Within optB86b-vdW, a bilayer of MoSSe (S-Mo-Se from the bottom) on MoSSe (Se-Mo-S from the bottom) sliding from AbA BcB to AbA CaC stacking (at -2% biaxial strain, sites lettered from the bottom, anions in capitals) (remark: not checked against measurements) is found to have an in-plane lattice parameter a constrained to the monolayer value with the stated strain applied of 3.161 Å, a change in the potential step ΔV = V(vacuum above) − V(vacuum below) of 132.3 mV, a switchable P_2D (half the absolute change in vertical dipole per area) of 0.586 pC/m, a 2D elastic stiffness c11 (single layer) of 147.8 N/m and a 2D elastic stiffness c12 (single layer) of 31.8 N/m.
Within DFT-LDA, a bilayer of GaSe-type GaInS2 (S-In-Ga-S from the bottom) on SnSe2 sliding from AbC AbbA to AbC BccB stacking (stacking sequence read from the bottom up, capital letters denote anions, lattice-matched by strain) (remark: not checked against measurements) is found to have a lattice constant a of 3.712 Å, a change in the potential step ΔV = V(vacuum above) − V(vacuum below) of 8.9 mV, a switchable P_2D (half the absolute change in vertical dipole per area) of 0.040 pC/m, a per-cell sliding energy barrier out of AbC AbbA stacking of 19.82 meV per unit cell, an area-normalized sliding barrier for sliding away from AbC AbbA stacking of 1.661 meV/Å^2 and an activation energy for interlayer sliding from AbC BccB stacking of 14.26 meV per unit cell.
Within optB86b-vdW, a parallel bilayer of GaSe-type AlS sliding from AbbA BccB to AbbA CaaC stacking (registry given bottom first, anions in caps) (remark: not checked against measurements) is found to have an a (constrained to the monolayer lattice constant aML) of 3.561 Å, a change in the potential step ΔV = V(vacuum above) − V(vacuum below) of -19.4 mV, a switchable P_2D (half the absolute change in vertical dipole per area) of 0.086 pC/m, an ideal interlayer shear strength of 271 MPa, a 2D elastic stiffness c11 (single layer) of 87.8 N/m and a 2D elastic stiffness c12 (single layer) of 21.6 N/m.
a bilayer of α-In2Se3-type In2S3 (fourfold side down) on α-In2Se3-type In2S3 (fourfold side up) sliding from AcBbA BcCaB to AcBbA CaAbC stacking (under a vertical pressure of 2 GPa, sites lettered from the bottom, anions in capitals) was studied in r²SCAN+rVV10 (remark: not checked against measurements; a layer's own planes slip at some shifts, so it may keep its form only by symmetry), where its a (constrained to the monolayer lattice constant aML) equals 3.868 Å, its change in the potential step ΔV = V(vacuum above) − V(vacuum below) equals -54.4 mV and its switchable P_2D (half the absolute change in vertical dipole per area) equals 0.241 pC/m.
Within optB86b-vdW, a MoSe2 5-layer with stacking sequence AbA/BcB/CaC/BcB/AbA (registry given bottom first, anions in caps) (remark: not checked against measurements) is found to have an a (constrained to the monolayer lattice constant aML) of 3.291 Å, an electrostatic potential step Δφ across the slab (vacuum above minus below) of 0.0 mV and a 2D polarization Pz (+z upward, normal to the layers) of 0.000 pC/m.
Within optB86b-vdW, a bilayer of GaSe-type GaInSe2 (Se-Ga-In-Se from the bottom) on ZrSe2 sliding from AbC AccA to AbC BaaB stacking (stacking sequence read from the bottom up, capital letters denote anions, lattice-matched by strain) (remark: not checked against measurements) is found to have a lattice constant a of 3.826 Å, a change in the potential step ΔV = V(vacuum above) − V(vacuum below) of -106.7 mV and a switchable P_2D (half the absolute change in vertical dipole per area) of 0.472 pC/m.
a CuInP2S6-type monolayer of AgBiP2S6 (relaxed from a polar start, dipole pointing up) was studied in DFT-LDA (remark: not checked against measurements), where its lattice constant a equals 6.237 Å, its thickness t between the top and bottom planes of atoms equals 3.36 Å, its 2D polarization Pz (+z upward, normal to the layers) equals 1.04 pC/m and its electrostatic potential difference (top vacuum minus bottom vacuum) equals 0.118 V.
Within rev-vdW-DF2, sliding parallel WSi2N4 bilayer, from AbBcBbA BcCaCcB to AbBcBbA CaAbAaC stacking (biaxially strained by +2%, stacking written from the bottom layer up, anion sites capitalized) (remark: not checked against measurements) is found to have an in-plane lattice parameter a constrained to the monolayer value with the stated strain applied of 2.967 Å, a change in the potential step ΔV = V(vacuum above) − V(vacuum below) of -351.0 mV, a switchable P_2D (half the absolute change in vertical dipole per area) of 1.554 pC/m, an ideal interlayer shear strength of 525 MPa, a 2D elastic stiffness c11 (single layer) of 491.9 N/m and a 2D elastic stiffness c12 (single layer) of 120.8 N/m.
Within DFT-LDA, a bilayer of H-WSTe (S-W-Te from the bottom) sliding from AbA BcB to AbA CaC stacking (registry given bottom first, anions in caps) (remark: not checked against measurements) is found to have an a (constrained to the monolayer lattice constant aML) of 3.300 Å.
Within DFT-LDA, a bilayer of H-WSeTe (Se-W-Te from the bottom) sliding from AbA BaB to AbA CbC stacking (registry given bottom first, anions in caps) (remark: not checked against measurements) is found to have an a (constrained to the monolayer lattice constant aML) of 3.363 Å, a change in the potential step ΔV = V(vacuum above) − V(vacuum below) of -53.1 mV, a switchable P_2D (half the absolute change in vertical dipole per area) of 0.235 pC/m, an E_barrier for sliding from AbA BaB of 50.55 meV per unit cell, an areal energy barrier for lateral sliding out of the AbA BaB stacking order of 5.162 meV/Å^2 and an activation barrier Ea along the sliding path from AbA CbC stacking of 1.27 meV per unit cell.
AP-stacked bilayer GeI2 along the sliding path from AbC AcB to AbC BaC (registry given bottom first, anions in caps) was studied in optB86b-vdW (remark: not checked against measurements), where its a (constrained to the monolayer lattice constant aML) equals 4.215 Å, its change in the potential step ΔV = V(vacuum above) − V(vacuum below) equals -18.7 mV, its switchable P_2D (half the absolute change in vertical dipole per area) equals 0.083 pC/m, its 2D elastic stiffness c11 (single layer) equals 26.5 N/m and its 2D elastic stiffness c12 (single layer) equals 6.6 N/m.
WS2, 6 layers, stacking sequence AbA/BcB/CaC/AbA/BcB/AbA (registry given bottom first, anions in caps) was studied in r²SCAN+rVV10, where its a (constrained to the monolayer lattice constant aML) equals 3.173 Å, its electrostatic potential step Δφ across the slab (vacuum above minus below) equals -165.5 mV and its 2D polarization Pz (+z upward, normal to the layers) equals -1.465 pC/m.
Within optB86b-vdW, a 5-layer stack of H-MoTe2 in AbA BcB AbA BcB CaC stacking (registry given bottom first, anions in caps) (remark: not checked against measurements) is found to have an a (constrained to the monolayer lattice constant aML) of 3.518 Å, an electrostatic potential step Δφ across the slab (vacuum above minus below) of -114.1 mV and a 2D polarization Pz (+z upward, normal to the layers) of -1.01 pC/m.
Within rev-vdW-DF2, a bilayer of PtSSe (Se-Pt-S from the bottom) on PtSSe (S-Pt-Se from the bottom) sliding from AbC AcB to AbC BaC stacking (registry given bottom first, anions in caps) (remark: not checked against measurements) is found to have an a (constrained to the monolayer lattice constant aML) of 3.628 Å, a change in the potential step ΔV = V(vacuum above) − V(vacuum below) of -167.8 mV, a switchable P_2D (half the absolute change in vertical dipole per area) of 0.743 pC/m, a 2D elastic stiffness c11 (single layer) of 76.7 N/m and a 2D elastic stiffness c12 (single layer) of 20.9 N/m.